First-principles data

Ta2NbMoSe8 (P-6m2), neutral Mo-on-Ta antisite, 36-atom cell, from the pure elements by r2SCAN+rVV10 => ΔE$_f$ 0.56 eV
Sr$_9$In$_3$O$_2$ (#164), neutral antisite indium on the strontium sublattice (12-fold site), 28-atom cell, from the pure elements by rev-vdW-DF2 => ΔE$_f$ 0.69 eV
In$_5$AlAs$_6$ (#156), neutral antisite arsenic on the indium sublattice (site 5 of 5), 36-atom cell, from the pure elements by LDA (remark: doubtful: it includes the strain energy of another functional's geometry) => ΔE$_f$ 1.65 eV
Sc3AlO (Pm-3m), neutral B interstitial, 40-atom cell, from the pure elements by vdW-DF2 (remark: doubtful: it includes the strain energy of another functional's geometry) => ΔE$_f$ 0.68 eV
YRuSi (P4/nmm), neutral Ru interstitial, 24-atom cell, from the pure elements by PBEsol => ΔE$_f$ 1.29 eV
SrAu$_4$ZnIn (#119), neutral antisite gold on the indium sublattice, 28-atom cell, from the pure elements by HSE06 (remark: doubtful: it includes the strain energy of another functional's geometry) => ΔE$_f$ 0.25 eV
Ba$_3$Se$_2$Po (#164), neutral antisite selenium on the polonium sublattice, 24-atom cell, from the pure elements by OFR2 (remark: doubtful: it includes the strain energy of another functional's geometry) => ΔE$_f$ -0.96 eV
Hf3VAl2C2 (P3m1), neutral Al vacancy (next to 6 Al and 6 Hf), 32-atom cell, from the pure elements by PBEsol => ΔE$_f$ 3.01 eV
TiTa5W6 (C2/m), neutral Ta vacancy (site 2 of 3), 24-atom cell, from the pure elements by HSE06 (remark: doubtful: it includes the strain energy of another functional's geometry) => ΔE$_f$ 5.41 eV
TiMoNi$_2$Al$_4$ (#25), neutral antisite nickel on the aluminum sublattice (next to 6 Al, 4 Mo and 2 Ni), 32-atom cell, from the pure elements by PBEsol => ΔE$_f$ 0.42 eV
Ga$_3$Al$_3$P$_4$As$_2$ (#6), neutral gallium vacancy (next to 4 P), 24-atom cell, from the pure elements by HSE06 (remark: doubtful: it includes the strain energy of another functional's geometry) => ΔE$_f$ 5.35 eV
La$_7$In (#225), neutral antisite indium on the lanthanum sublattice (next to 2 In and 10 La), 32-atom cell, La-rich by HSE06 (remark: doubtful: it includes the strain energy of another functional's geometry) => ΔE$_f$ 0.23 eV
Zr$_3$Ge$_3$N$_8$ (#44), neutral germanium vacancy (5-fold site), 28-atom cell, from the pure elements by r2SCAN => ΔE$_f$ 3.10 eV
WMoS$_2$SeTe (#156), neutral tellurium vacancy (site 2 of 2), 36-atom cell, from the pure elements by rVV10 => ΔE$_f$ 1.26 eV
MnIn$_2$SnO$_6$ (#146), neutral interstitial hydrogen atom, 40-atom cell, from the pure elements by r2SCAN => ΔE$_f$ 1.21 eV
Mg$_3$Cd$_4$ZnO$_8$ (#25), neutral magnesium vacancy (site 2 of 2), 32-atom cell, from the pure elements by N12 (remark: doubtful: it includes the strain energy of another functional's geometry) => ΔE$_f$ 7.12 eV
Au$_6$ZnGa (#12), neutral gold vacancy (next to 12 Au), 32-atom cell, from the pure elements by PBEsol => ΔE$_f$ 0.48 eV
NbMo$_3$Se$_6$Te$_2$ (#156), neutral interstitial selenium, 36-atom cell, from the pure elements by rev-vdW-DF2 (remark: doubtful: it includes the strain energy of another functional's geometry) => ΔE$_f$ 1.35 eV
Ge$_3$Si (#6), neutral germanium vacancy (site 3 of 12), 64-atom cell, Si-rich by r2SCAN (remark: doubtful) => ΔE$_f$ 3.25 eV
Ba$_2$PbB$_6$O$_{12}$ (#148), neutral interstitial lead, 42-atom cell, from the pure elements by MACE-MPA-0 (machine-learned potential) => ΔE$_f$ 2.26 eV
YCr4Cu3O12 (Im-3), neutral Y-on-Cu antisite, 40-atom cell, from the pure elements by r2SCAN (remark: doubtful) => ΔE$_f$ -6.69 eV
Y8Ge3TeSe4 (R-3m), neutral B interstitial, 32-atom cell, from the pure elements by r2SCAN => ΔE$_f$ 2.35 eV
WMo11 (Immm), neutral Mo vacancy (site 2 of 5), 24-atom cell, W-rich by r2SCAN => ΔE$_f$ 3.39 eV
CsKPdH$_4$ (#119), neutral palladium vacancy, 56-atom cell, from the pure elements by r2SCAN => ΔE$_f$ 1.96 eV
Rh3Cu3S8 (R-3m), neutral Rh-on-Cu antisite (4-fold site), 28-atom cell, from the pure elements by PBEsol => ΔE$_f$ -0.28 eV
Sc$_4$Pd$_2$AuAg (#166), neutral antisite scandium on the silver sublattice, 32-atom cell, from the pure elements by SevenNet-0 (machine-learned potential) => ΔE$_f$ 0.59 eV
Al₂GaInN₄ (C2/m, monoclinic), neutral Ga antisite on the In site, 32-atom supercell, referenced to the pure elements by r2SCAN+rVV10+SOC => ΔE$_f$ -0.96 eV
Sc$_5$SiTe$_5$ (#2), neutral antisite scandium on the tellurium sublattice (site 1 of 3), 33-atom cell, from the pure elements by r2SCAN => ΔE$_f$ 2.70 eV
Zr$_2$TiPdNi$_3$As$_4$ (#1), neutral interstitial hydrogen atom, 33-atom cell, from the pure elements by r2SCAN => ΔE$_f$ 0.62 eV
WMoSe$_2$Te$_2$ (#25), neutral molybdenum vacancy (next to 4 Se and 2 Te), 24-atom cell, from the pure elements by SOGGA (remark: doubtful: it includes the strain energy of another functional's geometry) => ΔE$_f$ 4.52 eV
Sr$_3$AuSn$_3$ (#2), neutral antisite gold on the tin sublattice (next to 2 Sn), 28-atom cell, from the pure elements by PET-OMAD-S (machine-learned potential) => ΔE$_f$ 0.35 eV
Hf$_2$Zr$_2$NbS$_{10}$ (#164), neutral sulfur vacancy (site 3 of 5), 45-atom cell, from the pure elements by HSE06+D3(BJ) (remark: doubtful: it includes the strain energy of another functional's geometry) => ΔE$_f$ 4.94 eV